Calculated properties

formula  space group  system  functional  remark  result
trigonal BiNbTe₂  P-3m1  -  r²SCAN  -  DOS within ~0.2 eV of E_F 0.904 states/eV per atom; mean Fermi speed 3.397 10⁵ m/s
hcp Cu  P63/mmc  started as P-3m1  GGA-PBE  -  DOS within ~0.2 eV of E_F 0.334 states/eV per atom; mean Fermi speed 9.582 10⁵ m/s; ΔE vs. HCP 0.00 meV atom⁻¹
monoclinic CoPt₂NiGe₄  Pm  uniaxial strain ∥ [100]: +1.6%  GGA-PBEsol  -  DOS within ~0.2 eV of E_F 0.347 states/eV per atom; E_strain 1.463 meV atom⁻¹; axial stress under uniaxial loading (tensile positive) 1.980 GPa
WReS4  -  sheet  rSCAN  -  DOS within ~0.2 eV of E_F 0.526 states/eV per atom
hexagonal NbWS₄  P-6m2  +1% biaxial strain parallel to (0001), zero out-of-plane strain  LAK  -  DOS within ~0.2 eV of E_F 0.434 states/eV per atom
FeCoNi2  F-43m  -  GGA-PBE  -  DOS within ~0.2 eV of E_F 1.143 states/eV per atom; mean Fermi speed 2.163 10⁵ m/s; electron spin polarization in an energy window around E_F -71.75 %; maximum site-projected spin moment 2.712 μB
HfZrSn2Te8  -  sheet, -1.5% biaxial strain in its plane  LDA  -  DOS within ~0.2 eV of E_F 0.387 states/eV per atom
monoclinic divanadium hydride (V₂H)  C2/m  +3% biaxial strain parallel to (001), zero out-of-plane strain  GGA-PBEsol  -  DOS within ~0.2 eV of E_F 0.757 states/eV per atom; mean Fermi speed 3.232 10⁵ m/s
tetragonal SrMnSi₂  I4/mmm  at 4 gigapascals  GGA-PBE  doubtful  DOS within ~0.2 eV of E_F 0.661 states/eV per atom
hexagonal ordered Si₀.₅Ge₀.₅  P6₃/mmc  -  GGA-PBE  -  DOS within ~0.2 eV of E_F 0.371 states/eV per atom; energy relative to the Pmma phase 326.9 meV atom⁻¹
cubic Li₂CuBi  Fm-3m  at 8 gigapascals  WC  -  DOS within ~0.2 eV of E_F 0.302 states/eV per atom; mean Fermi speed 7.928 10⁵ m/s
Hf₂TiSe₃Te₃  -  2D slab, +0.5% in-plane biaxial strain  GGA-PBEsol  -  DOS within ~0.2 eV of E_F 0.253 states/eV per atom
rock-salt HfC  Fm-3m  -  GGA-PBE  -  DOS within ~0.2 eV of E_F 0.142 states/eV per atom; direction-averaged Drude plasma frequency 3.557 eV; orientation-averaged ρλ product 27.11 10⁻¹⁶ Ω m²
trigonal TaSn₂Se₆  P-3m1  -  LDA  -  DOS within ~0.2 eV of E_F 0.273 states/eV per atom
tetragonal TiNbCo₄Al₂  P-4m2  +1% biaxial strain parallel to (001), zero out-of-plane strain  GGA-PBEsol  doubtful: the average over energy may be far from the value at the Fermi level itself, and can even change the other way  DOS within ~0.2 eV of E_F 0.912 states/eV per atom
monoclinic TiNb₂TaC₄  P2/m  +1.6% (010) biaxial strain  r²SCAN  -  DOS within ~0.2 eV of E_F 0.331 states/eV per atom; E_strain 10.99 meV atom⁻¹; average in-plane stress (tensile positive) 9.899 GPa